r2SCAN gives HfCoP (P-62m) (on the lattice of NbCoP) (remark: doubtful) a resistivity from phonons at 300 K (in the basal plane) of 113.3 μΩ cm, a resistivity from phonons at 300 K (along c) of 123.0 μΩ cm, an electron-phonon coupling constant λ of 0.369 and an electrons' mean free path at 300 K of 2.590 nm. HSE06 predicts that Ba2CdGa2O6 (No. 12) has a volume of 16.3 Å³ per atom. DD-r2SCANH predicts that RbPbIrH6 (No. 156) (using the CsPbIrH6 cell parameters) has a calculated smallest direct gap of 3.825 eV. r2SCAN predicts that strontium zinc oxide (No. 166) (-2% isotropic strain within the (10-10) plane) (remark: without LO-TO splitting) has a highest zone-center phonon frequency of 792 cm⁻¹. HSE06 predicts that In3Al2P2Sb3 (No. 160) (+3% isotropic strain within the (0001) plane) has a calculated band gap of 0.30 eV. PET-OMAD-S (machine-learned potential) predicts that Y3InSc4Te4 (No. 107) has a formation energy of -0.81 eV per atom. PBEsol predicts that Ga8P3As4Sb (No. 6) (remark: doubtful: the gap is so narrow that the bands may be inverted) has a mean electron effective mass of 0.05 electron masses. PBEsol gives RuPdNi2 (No. 123) a density of states within about 0.2 eV of the Fermi level of 1.720 states/eV per atom, a mean Fermi velocity of 2.612 10⁵ m/s, a shear modulus (Hill average) of 100.7 GPa, a Young's modulus (Hill average) of 266.3 GPa, an elastic constant C11 of 345.8 GPa and an elastic constant C12 of 194.8 GPa. PET-OMAD-S+D3(BJ) (machine-learned potential) gives AlGaN2 (P4/mmm) (3 + 3 superlattice) a mean lattice thermal conductivity at 300 K of 17.88 W/(m K), a lattice thermal conductivity across the c axis at 300 K of 19.31 W/(m K), a lattice thermal conductivity along the c axis at 300 K of 15.01 W/(m K) and a mean lattice thermal conductivity at 300 K with a single isotope of each element of 17.98 W/(m K). r2SCAN gives CdMg3TeSSe2 (No. 38) a hole mass (harmonic mean over directions) of 0.402 m_e. r2SCAN predicts that HfMn3CuZn (No. 160) has a lowest optical phonon at the zone centre (negative if imaginary) of 124.0 cm⁻¹. PBEsol predicts that MgCd2PbSSe3 (No. 6) (using the MgCd2HgSSe3 cell parameters) has a lowest optical phonon at the zone centre (negative if imaginary) of 15.16 cm⁻¹. r2SCAN predicts that SrSbAsO6 (No. 149) has a lattice constant a of 5.088 Å, a lattice constant c of 5.420 Å, a density of 5.196 g/cm³ and a mean distance to the nearest neighbour of 1.940 Å. In the lab, YMn2Ge2 (I4/mmm) shows an ordered moment of 2.95 μB (for Mn). LDA gives YMn2Ge2 (I4/mmm) a density of states within about 0.2 eV of the Fermi level of 0.578 states/eV per atom, a spin polarisation near the Fermi level of -8.84 % and a largest spin moment on one atom of 1.767 μB. PBEsol gives ReAlSn (I4mm) a shear modulus (Hill average) of 125.4 GPa, a Young's modulus (Hill average) of 304.9 GPa, an elastic constant C11 of 305.6 GPa, an elastic constant C12 of 115.9 GPa and an elastic constant C13 of 114.0 GPa. optB88-vdW gives SrPb2O2I2 (No. 12) a lowest optical phonon at the zone centre (negative if imaginary) of 33.42 cm⁻¹. SCAN+rVV10 gives In7P5As2 (R3m) (remark: doubtful: it includes the strain energy of another functional's geometry) a formation energy of -0.30 eV per atom. PBEsol+D3(BJ) predicts that HP3-silicon disulfide (-0.8% isotropic strain within the (100) plane) has a calculated band gap of 2.99 eV. PBEsol gives Au2Pd3In (No. 187) (remark: without LO-TO splitting) a highest zone-center phonon frequency of 209 cm⁻¹. MACE-MPA-0 (machine-learned potential) predicts that Th2SiGeSe2 (No. 71) has a highest zone-centre vibration of the computed cell of 247.7 cm⁻¹. Measurements on GaP0.2As0.8 (alloy, F-43m) find a thermal conductivity of 0.2 W/(cm K) (polycrystal, 273 K, Te-, Se- or Si-doped, n = 2-4e18 cm-3). PBEsol predicts that Ga5PAs4 (No. 119) (remark: doubtful) has a mean electronic relative permittivity of 13.22, a mean lattice thermal conductivity at 300 K of 27.99 W/(m K), a lattice thermal conductivity across the c axis at 300 K of 31.32 W/(m K), a mean lattice thermal conductivity at 300 K with a single isotope of each element of 28.46 W/(m K) and a long-wavelength refractive index (mean over directions) of 3.636. LAK predicts that BaGa2 (No. 227) has a formation energy of -0.38 eV per atom. BLYP predicts that Ca2AuO2Br (No. 166) has a formation energy of -2.37 eV per atom. HSE06 predicts that antimony(III) phosphate (No. 63) has a mean electron effective mass of 0.95 electron masses. HISS gives TiW2Pt (No. 40) a volume of 15.4 Å³ per atom. PET-MAD-S 1.6 (machine-learned potential) gives Ni2CuSn (No. 139) (-2% isotropic strain within the (001) plane) a lowest optical phonon at the zone centre (negative if imaginary) of 137.7 cm⁻¹. HSE06 gives MgCdO2 (No. 122) a mean electron effective mass of 0.30 electron masses. r2SCAN+rVV10 gives Ni2InAuSn2 (P-4m2) a density of states within about 0.2 eV of the Fermi level of 0.448 states/eV per atom. TASK predicts that MgY2HfO6 (No. 148) has a hole mass (harmonic mean over directions) of 1.163 m_e. HSEsol gives LaY3 (P-6m2) (on the lattice of LaSc3) a calculated band gap of 0.00 eV. PET-OMAD-S (machine-learned potential) predicts that MgSrRh4 (No. 216) has a longitudinal speed of sound in a polycrystal of 4.504 km/s, a transverse speed of sound in a polycrystal of 1.507 km/s and an elastic Debye temperature of 198.3 K. r2SCAN predicts that B3 magnesium selenide (+0.75% isotropic strain within the (111) plane) has a volume of 26.4 Å³ per atom.